First-principles data

r2SCAN-D4//ωB97X-D3(BJ) gives the reaction GaCl2(OCH2CF3)(g) → GaCl2(g) + OCH2CF3(g) (remark: not checked against measurements) a bond dissociation energy at 0 K of 3.57 eV.

CCSD(T)//ωB97X-D3(BJ) predicts that the gas-phase dissociation tBuSH → tBu + SH (parent molecule: tert-butanethiol) (remark: not checked against measurements) has a bond dissociation energy at 0 K of 3.08 eV.

CCSD(T)//ωB97X-D3(BJ) predicts that cleavage of the MoH2–Cl bond in gas-phase MoH2Cl (remark: not checked against measurements) has a bond dissociation energy at 0 K of 3.91 eV.

PBE0-D3(BJ)//ωB97X-D3(BJ) predicts that the reaction Ir(NH2)3(g) → Ir(NH2)2(g) + NH2(g) (remark: not checked against measurements; includes a large, rough spin-orbit shift) has a bond dissociation energy at 0 K of 3.43 eV.

PBE0-D3(BJ)//ωB97X-D3(BJ) gives the reaction GaCl3(AsH3)(g) → GaCl3(g) + AsH3(g) (remark: not checked against measurements) a bond dissociation energy at 0 K of 0.60 eV.

CCSD(T)//ωB97X-D3(BJ) predicts that the gas-phase dissociation W(CO)2 → W(CO) + CO (remark: not checked against measurements; a ground state's spin is unsure) has a bond dissociation energy at 0 K of 2.09 eV.

CCSD(T)//ωB97X-D3(BJ) gives cleavage of the IrF2(OH)–F bond in gas-phase IrF3(OH) (remark: not checked against measurements) a bond dissociation energy at 0 K of 3.68 eV.

ωB97M-V//ωB97X-D3(BJ) gives the reaction Mo(C2H4)(g) → Mo(g) + C2H4(g) (remark: not checked against measurements) a bond dissociation energy at 0 K of 0.71 eV.

CCSD(T)//ωB97X-D3(BJ) predicts that cleavage of the MoF2Cl–Cl bond in gas-phase MoF2Cl2 (remark: not checked against measurements) has a bond dissociation energy at 0 K of 3.25 eV.

ωB97M-V//ωB97X-D3(BJ) predicts that the gas-phase dissociation GeH3Cl → GeH3 + Cl (remark: not checked against measurements) has a bond dissociation energy at 0 K of 4.10 eV.

PBE0-D3(BJ)//ωB97X-D3(BJ) predicts that cleavage of the SiBr3–Cl bond in gas-phase SiClBr3 (remark: not checked against measurements) has a bond dissociation energy at 0 K of 4.38 eV.

CCSD(T)//ωB97X-D3(BJ) predicts that cleavage of the SiFClI–F bond in gas-phase SiF2ClI (remark: not checked against measurements) has a bond dissociation energy at 0 K of 6.66 eV.

ωB97M-V//ωB97X-D3(BJ) gives the gas-phase dissociation MeSO3H → CH3SO3 + H (parent molecule: methanesulfonic acid) (remark: not checked against measurements) a bond dissociation energy at 0 K of 4.61 eV.

PBE0-D3(BJ)//ωB97X-D3(BJ) gives the gas-phase dissociation ZnCl(OEt) → ZnCl + OEt (remark: not checked against measurements; a structure keeps a stray imaginary mode) a bond dissociation energy at 0 K of 3.28 eV.

PBE0-D3(BJ)//ωB97X-D3(BJ) predicts that the gas-phase dissociation MoO2Et → Mo(O)Et + O (remark: not checked against measurements) has a bond dissociation energy at 0 K of 6.59 eV.

ωB97M-V//ωB97X-D3(BJ) gives the reaction SeH(SH)(g) → SeH(g) + SH(g) (remark: not checked against measurements) a bond dissociation energy at 0 K of 2.32 eV.

PBE0-D3(BJ)//ωB97X-D3(BJ) predicts that cleavage of the GeFCl–H bond in gas-phase GeHFCl (remark: not checked against measurements) has a bond dissociation energy at 0 K of 1.17 eV.

PBE0-D3(BJ)//ωB97X-D3(BJ) predicts that the gas-phase dissociation SiBr(NMe2)3 → Si(NMe2)3 + Br (remark: not checked against measurements) has a bond dissociation energy at 0 K of 4.30 eV.

B2GP-PLYP-D3(BJ)//ωB97X-D3(BJ) gives the gas-phase dissociation SnMe(OH) → Sn(OH) + CH3 (remark: not checked against measurements) a bond dissociation energy at 0 K of 2.42 eV.

CCSD(T)//ωB97X-D3(BJ) gives cleavage of the ZrBr–O bond in gas-phase ZrOBr (remark: not checked against measurements; some of this molecule's thresholds have a large triples correction; a ground state's spin is unsure) a bond dissociation energy at 0 K of 8.08 eV.

ωB97M-V//ωB97X-D3(BJ) gives cleavage of the HCHO–H bond in gas-phase CH2OH (parent molecule: hydroxymethyl radical) (remark: not checked against measurements) a bond dissociation energy at 0 K of 1.25 eV.

B2GP-PLYP-D3(BJ)//ωB97X-D3(BJ) gives the gas-phase dissociation SiH3(CH2tBu) → SiH3 + CH2tBu (remark: not checked against measurements) a bond dissociation energy at 0 K of 3.56 eV.

ωB97M-V//ωB97X-D3(BJ) gives cleavage of the TaCl3(OAc)–Cl bond in gas-phase TaCl4(OAc) (remark: not checked against measurements) a bond dissociation energy at 0 K of 3.77 eV.

CCSD(T)//ωB97X-D3(BJ) predicts that cleavage of the MoF4(OH)–F bond in gas-phase MoF5(OH) (remark: not checked against measurements; some of this molecule's thresholds have a large triples correction) has a bond dissociation energy at 0 K of 3.47 eV.

PBE0-D3(BJ)//ωB97X-D3(BJ) gives the gas-phase dissociation PH2(iPr) → PH2 + iPr (remark: not checked against measurements) a bond dissociation energy at 0 K of 2.70 eV.

B2GP-PLYP-D3(BJ)//ωB97X-D3(BJ) predicts that the gas-phase dissociation ScEtCl2 → ScCl2 + C2H5 (remark: not checked against measurements) has a bond dissociation energy at 0 K of 3.01 eV.

B2GP-PLYP-D3(BJ)//ωB97X-D3(BJ) predicts that cleavage of the TeOBr–O bond in gas-phase TeO2Br (remark: not checked against measurements) has a bond dissociation energy at 0 K of 2.35 eV.

PBE0-D3(BJ)//ωB97X-D3(BJ) gives cleavage of the MoCl2–O bond in gas-phase MoOCl2 (remark: not checked against measurements) a bond dissociation energy at 0 K of 6.44 eV.

CCSD(T)//ωB97X-D3(BJ) gives the gas-phase dissociation SiH2(NCMe) → SiH2 + MeCN (NCMe: acetonitrile) (remark: not checked against measurements) a bond dissociation energy at 0 K of 0.82 eV.

B2GP-PLYP-D3(BJ)//ωB97X-D3(BJ) gives the gas-phase dissociation CF2=CFCH=CH2 → CH2CCFCF2 + H (parent molecule: 1,1,2-trifluoro-1,3-butadiene) (remark: not checked against measurements) a bond dissociation energy at 0 K of 4.46 eV.

B2GP-PLYP-D3(BJ)//ωB97X-D3(BJ) gives cleavage of the SiFBr2–H bond in gas-phase SiHFBr2 (remark: not checked against measurements) a bond dissociation energy at 0 K of 3.79 eV.

CCSD(T)//ωB97X-D3(BJ) gives the gas-phase dissociation InMe(OH)2 → InMe(OH) + OH (remark: not checked against measurements) a bond dissociation energy at 0 K of 3.81 eV.